First-principles data

Crystal, System, Functional, Remark, Desorption energy of the etch product [eV]
fluorine-passivated α-Al2O3(0001) with 15.3 fluorine atoms per nm², "reaction AlH3* → Al vacancy + AlH3(g) at a top Al atom (originally bonded to 3 O and 3 F), 1.37 nm² supercell", ωB97M-V//r2SCAN+rVV10, not checked against measurements, 3.38
amorphous HfF4, "reaction HfBr4* → Hf vacancy + HfBr4(g) at a top Hf atom (originally bonded to 6 F), 1.39 nm² supercell", rev-vdW-DF2//r2SCAN+rVV10, not checked against measurements; a state may be metastable; one site of one small amorphous model, 1.30
α-AlF3(01-12) with one added AlF3 unit, "reaction AlH2* + F* → AlH2F(g) at the added Al atom (originally bonded to 5 F), 1.92 nm² cell", r2SCAN+rVV10, not checked against measurements; a state may be metastable, 2.89
F-terminated wurtzite ZnO(10-10) with 11.9 F/nm², "reaction Zn(THF)2* + 2 F* → Zn vacancy + ZnF2(THF)2(g) at a top Zn atom (originally bonded to 4 F and 1 O), 1.34 nm² supercell", rev-vdW-DF2//r2SCAN+rVV10, "not checked against measurements; the surface is metastable, as it has a lower form", 2.59
(010) YF3 surface, "reaction Y(NMe2)2* + F* → Y vacancy + YF(NMe2)2(g) at a top Y atom (originally bonded to 8 F), 1.66 nm² supercell", HSE06-D3(BJ)//r2SCAN+rVV10, not checked against measurements; a state may be metastable, 5.88
Co(0001) + adatom, "reaction Co(tfac)2* → Co(tfac)2(g) (tfac = trifluoroacetylacetonate) at the added Co atom (originally bonded to 3 Co), 1.31 nm² supercell", RPBE//r2SCAN+rVV10, not checked against measurements; another spin state is close in energy; crowded by its periodic images, -1.35
Ru(0001) + adatom, "reaction Ru(CO)3* → Ru(CO)3(g) at the added Ru atom (originally bonded to 3 Ru), 1.57 nm² supercell", r2SCAN+rVV10, not checked against measurements; a state may be metastable; its electronic state is in doubt, 4.20
(01-12) InF3 surface, "reaction In(py)* + 3 F* → In vacancy + InF3(py)(g) (py = pyridine) at a top In atom (originally bonded to 6 F), 1.17 nm² supercell", r2SCAN+rVV10, not checked against measurements, 4.64
(10-14) MgCl2 surface, "reaction Mg(acac)* + Cl* → Mg vacancy + MgCl(acac)(g) at a top Mg atom (originally bonded to 5 Cl), 1.56 nm² supercell", ωB97M-V//r2SCAN+rVV10, not checked against measurements, 2.91
δ-ZnCl2(100) surface, "reaction Zn(NMe3)2* + 2 Cl* → Zn vacancy + ZnCl2(NMe3)2(g) at a top Zn atom (originally bonded to 4 Cl), 1.82 nm² supercell", rev-vdW-DF2//r2SCAN+rVV10, not checked against measurements; a state may be metastable; includes a rearrangement of the surface, 1.35
(10-14) NiCl2 surface, "reaction Ni(CH3)* + Cl* → Ni vacancy + NiCl(CH3)(g) at a top Ni atom (originally bonded to 5 Cl), 1.44 nm² supercell", r2SCAN+rVV10, not checked against measurements; another spin state is close in energy, 2.75
fluorinated (-111) surface of monoclinic ZrO2 with 18.0 F atoms per nm², "reaction ZrH4* → Zr vacancy + ZrH4(g) at a top Zr atom (originally bonded to already come out onto the surface, 6.4 Å from its site, and has 6 F), restructured surface, 1.33 nm² supercell", rev-vdW-DF2//r2SCAN+rVV10, "not checked against measurements; includes a rearrangement of the surface; the surface has many rebuilt forms, and lower ones may exist; the surface is metastable, as it has a lower form", 3.84
sixfold-coordinated site on GaF3(01-12), "reaction GaCl* + 2 F* → Ga vacancy + GaF2Cl(g) at a top Ga atom (originally bonded to 6 F), 2.01 nm² supercell", ωB97M-V//r2SCAN+rVV10, not checked against measurements, 4.22
chlorinated (-111)-oriented slab of monoclinic HfO2 with 9.2 × 10¹⁴ chlorine atoms per cm², "reaction Hf(CO)* + 4 Cl* → Hf vacancy + HfCl4(CO)(g) at a top Hf atom (originally bonded to 4 O and 3 Cl), 1.31 nm² supercell", ωB97M-V//r2SCAN+rVV10, not checked against measurements; includes the strain of a crowded layer; may include a rearrangement of the surface, 1.82
fivefold site on the (100) surface of ScF3, "reaction Sc(Me2amd)* + 2 F* → Sc vacancy + ScF2(Me2amd)(g) (Me2amd = N,N'-dimethylacetamidinate) at a top Sc atom (originally bonded to 5 F), 1.62 nm² supercell", HSE06-D3(BJ)//r2SCAN+rVV10, not checked against measurements; the vacancy's form may be peculiar to r2SCAN+rVV10, 5.90
(110) ZnF2 surface, "reaction Zn(CO)2* + 2 F* → Zn vacancy + ZnF2(CO)2(g) at a top Zn atom (originally bonded to 5 F), 1.65 nm² supercell", r2SCAN+rVV10, not checked against measurements; a state may be metastable, 3.22
β-ZrF4(100) plus one ZrF4 formula unit, "reaction Zr(acac)* + 3 F* → ZrF3(acac)(g) at the added Zr atom (originally bonded to 6 F), 1.54 nm² supercell", r2SCAN+rVV10, not checked against measurements, 2.66
pristine NiO(100) surface, "reaction NiCl2(NMe3)2* + 2 H* (on O) → Ni vacancy holding 2 H + NiCl2(NMe3)2(g) at a top Ni atom (originally bonded to 5 O), 1.38 nm² supercell", RPBE//r2SCAN+rVV10, not checked against measurements, -0.27
surface-fluorinated rutile-type SnO2(110) with an areal F density of 9.3 nm⁻², "reaction SnH2* + 2 F* → Sn vacancy + SnH2F2(g) at a top Sn atom (originally bonded to 5 O and 1 F), 1.29 nm² supercell", ωB97M-V//r2SCAN+rVV10, not checked against measurements; a state may be metastable; sensitive to the slab's thickness, 3.38
amorphous AlOF, "reaction Al(hfac)3* → Al vacancy + Al(hfac)3(g) at a top Al atom (originally bonded to 4 F and 2 O), restructured surface, 1.39 nm² supercell", rev-vdW-DF2//r2SCAN+rVV10, not checked against measurements; a state may be metastable; crowded by its periodic images; one site of one small amorphous model, 1.85
(001) CuCl2 surface, "reaction CuBr2* → Cu vacancy + CuBr2(g) at a top Cu atom (originally bonded to 4 Cl), 1.67 nm² supercell", r2SCAN+rVV10, not checked against measurements; a lower magnetic state may exist, 3.41
F-terminated bixbyite In2O3(111) (3.4 F nm⁻²), "reaction In(OCH3)* + 2 F* → In vacancy + InF2(OCH3)(g) at a top In atom (originally bonded to 3 O and 3 F), 1.78 nm² supercell", r2SCAN+rVV10, not checked against measurements, 6.89
(111) SrF2 surface, "reaction Sr(py)* + 2 F* → Sr vacancy + SrF2(py)(g) (py = pyridine) at a top Sr atom (originally bonded to 7 F), 1.29 nm² supercell", RPBE//r2SCAN+rVV10, not checked against measurements, 4.47
HfF4(100), "reaction Hf(NMe2)4* → Hf vacancy + Hf(NMe2)4(g) at a top Hf atom (originally bonded to 6 F), 1.52 nm² cell", rev-vdW-DF2//r2SCAN+rVV10, not checked against measurements, 2.89